Simulation summary

hybrid DFT (HSE06) gives KLi6AsO6 (R-3m) a calculated band gap E_g of 4.84 eV.
DFT (PBEsol) gives NaMoTl₂F₆ (Fm-3m) (+1% equibiaxial strain in (111)) a maximum local spin moment of 1.882 μB, a strain energy of 0.460 meV/atom and an average in-plane stress (tensile positive) of 0.520 GPa.
DFT (PBEsol) predicts that CdIn₂SnN₄ (I-42m) (constrained to the CdIn₂GeN₄ lattice) has a calculated band gap E_g of 0.00 eV.
DFT (r2SCAN) predicts that YScSn₂ (Amm2) (remark: without LO-TO splitting) has a highest Γ-point phonon frequency of 200 cm⁻¹.
PET-MAD-S 1.6 (machine-learned potential) gives Sc2Pd2CuAu (Amm2) a formation enthalpy of -0.73 eV/atom.
DFT (r2SCAN) gives MgY2Ag (Fm-3m) a resistivity ρ at 300 K of 45.3 uOhm cm.
DFT (PBEsol) predicts that HfSnO (P3m1) (remark: without LO-TO splitting) has a highest Γ-point phonon frequency of 401 cm⁻¹.
DFT-LDA predicts that InAlO₃ (R3m) has a formation enthalpy of -2.63 eV/atom.
HSE06+BSE predicts that MgSeO4 (I-4) has an E_b^exc of the direct-exciton ground state of 3.000 eV, a first bright exciton energy E_X of 4.690 eV and a BSE refractive index at 589 nm of 1.534.
PET-OMAD-S (machine-learned potential) predicts that ScInS2 (P63/mmc) (-4.5% biaxial strain in the (0001) plane, other dimensions held) (remark: without LO-TO splitting) has a highest Γ-point phonon frequency of 383 cm⁻¹.
DFT (r2SCAN) predicts that Ba3OS2 (P-3m1) (+2.4% uniaxial strain along [1-100]) (remark: without LO-TO splitting) has a highest Γ-point phonon frequency of 298 cm⁻¹.
DFT (r2SCAN) predicts that Ag2Ru5 (I4/mmm) has a formation enthalpy of 0.25 eV/atom.
DFT (PBEsol) gives Ca₃Se₂Te (P-3m1) (at 3 gigapascals) (remark: without LO-TO splitting) a highest Γ-point phonon frequency of 260 cm⁻¹.
hybrid DFT (HSE06) predicts that epsilon-titanium(II) oxide has a N(E) within ~0.2 eV of E_F of 0.060 states/eV per atom.
hybrid DFT (HSE06) predicts that InAl₂NP₂ (Imm2) (at 8 gigapascals) has a calculated minimum direct energy gap of 2.058 eV.
N12 gives copper(I) tetracyanoborate (P-43m) (+2.4% equibiaxial strain in (111)) a lowest zone-center optical phonon frequency (negative if imaginary) of 101.2 cm⁻¹, an ε_∞ (isotropic average) of 2.910, a long-wavelength refractive index n_∞ averaged over polarisation directions of 1.706 and a birefringence (n_e − n_o) of -0.022.